Formula	Space group	Case	Method	Remark	Result
corundum (aluminum(III) oxide)	-	oxygen-site vacancy paired with lanthanum at the aluminum position, spin state with total moment 0 μB for defect charge +2 and 1 μB for defect charge +1, metastable form of the defect at charge +1	DFT (r2SCAN)	-	generalized coordinate change ΔQ, charge states +2/+1 1.92 amu^½ Å; max. atomic displacement, +2/+1 0.20 Å
monoclinic ZrO2	P21/c	Cl on O's site, on the O site with 3 Zr neighbours at a mean 2.09 Å, net spin 1 μB at charge 0 and 0 μB at charge -1	hybrid DFT (HSE06)	-	generalized coordinate change ΔQ, charge states 0/-1 1.36 amu^½ Å; max. atomic displacement, 0/-1 0.13 Å
B1 magnesium monoxide	-	boron at the magnesium position, spin magnetic moments of 0 and 1 μB in charge states +1 and 0, respectively	hybrid DFT (HSE06)	-	generalized coordinate change ΔQ, charge states +1/0 1.49 amu^½ Å; max. atomic displacement, +1/0 0.22 Å
alpha-quartz GeO2	P3121	vacancy of Ge, net spin 1 μB at charge -3 and 0 μB at charge -4	hybrid DFT (HSE06)	one charge is never the lowest (negative U); an unsure charge correction	generalized coordinate change ΔQ, charge states -3/-4 9.98 amu^½ Å; max. atomic displacement, -3/-4 0.80 Å
hafnium zirconate (HfZrO4)	Pc	oxygen-site vacancy paired with yttrium at the zirconium position, O position, neighbour shell 1 Hf + 2 Zr averaging 2.11 Å, spin moment 1 μB at q = 0, 0 μB at q = -1, metastable at q = -1	HISS	the pair isn't bound at some charges	generalized coordinate change ΔQ, charge states 0/-1 2.38 amu^½ Å; max. atomic displacement, 0/-1 0.12 Å
O vacancy near the interface of amorphous SiO2 on monolayer MoS2	-	2-coordinated site (all Si) in amorphous SiO2, 7.5 Å away from interface 1	HSE06+D3(BJ)	one site in one model; a metastable level; includes a wider rearrangement of the stack; not converged with the cell's size; this method missed its lab check; includes rebonding	offset ΔQ of the potential energy minima in the configuration coordinate diagram, +2/+1 17.5 amu^½ Å
wurtzite aluminium nitride	-	silver at the aluminum position, spin magnetic moments of 2 and 1 μB in charge states 0 and -1, respectively	DD-r2SCAN	-	generalized coordinate change ΔQ, charge states 0/-1 1.02 amu^½ Å; max. atomic displacement, 0/-1 0.06 Å
sinoite (disilicon dinitride oxide)	-	titanium at the silicon position, spin magnetic moments of 0 and 1 μB in charge states 0 and -1, respectively	DFT (r2SCAN)	-	generalized coordinate change ΔQ, charge states 0/-1 1.68 amu^½ Å; max. atomic displacement, 0/-1 0.22 Å